DFT results

| Crystal | Case | Functional | Remark | log10 of the ratio of the uptake rate on Ru(10-10) to that on HfO$_{2}$ at 150 °C | log10 of the ratio of the uptake rate on Ru(10-10) to that on HfO$_{2}$ at 250 °C | log10 of the ratio of the uptake rate on Ru(10-10) to that on HfO$_{2}$ at 350 °C |
|---|---|---|---|---|---|---|
| clean ruthenium (10-10) versus OH-terminated amorphous HfO$_{2}$ (6.7 OH/nm²) | initial uptake of tetrakis(dimethylamido)hafnium with no inhibitor, P$_{prec}$ = 10 Pa | transition-state theory on r²SCAN+rVV10 (no better than guessing on published processes) | this method missed its lab check on sticking probabilities; first steps on ideal surfaces, not a film's selectivity; one patch of a glass that a learned potential made; this approach missed its lab check on selectivity; uptake on Ru(10-10) may be too high | 0.0 | 0.0 | 0.0 |